DFT results

crystal	functional	interfacial separation [Å]
Pt₃Sn(111) bonded to rutile-type TiO₂(110)	r2SCAN+rVV10	2.06
Rh(111) bonded to PbF₂(111)	r2SCAN+rVV10	2.22
Bi(0001) bonded to SnO₂(100)	r2SCAN+rVV10	2.31
Au(111) bonded to NbN(110)	r2SCAN+rVV10	2.21
Pd(111) bonded to WO₃(1̄01)	r2SCAN+rVV10	1.80
Na(110) bonded to BeAl₂O₄(100)	r2SCAN+rVV10	1.43
Ir(001) bonded to baddeleyite-type HfO₂(111)	r2SCAN+rVV10	1.77
Tl(0001) on CaO(001) (rock salt structure)	r2SCAN+rVV10	3.04
Ru(0001) bonded to ZrSiO₄(101)	r2SCAN+rVV10	2.20
Ni(111) bonded to β-gallia-type Ga₂O₃(100)	r2SCAN+rVV10	2.15
Os(0001) bonded to InTaO₄(010)	r2SCAN+rVV10	1.99
Al₃Sc(111) bonded to LaScO₃(100)	r2SCAN+rVV10	1.63